[PET-OMAD-S (machine-learned potential)] scandium monogermanide (space group I4_1/amd): volume = 18.5 Å^3/atom
[MN15-L] Pt2PdTe3Se3 (space group P31m): DOS within ~0.4 eV of E_F = 0.314 states/eV per atom
[DFT-r2SCAN] NbWS2Se2 (space group P3m1), neutral Nb vacancy defect (next to 6 Se), 48-atom cell: DOS within ~0.4 eV of E_F = 0.290 states/eV per atom
[MS0] Sc4PdAu2Ga (space group R-3m), neutral Pd-on-Au antisite, 32-atom cell, from the pure elements (remark: doubtful: it includes the strain energy of another functional's geometry): ΔE_f = -0.03 eV